DFT results

Compound	Space group	Theory	E<sub>f</sub> [eV/atom]
Tl2ThSn2Te5	C2/m	r2SCAN+rVV10	-0.6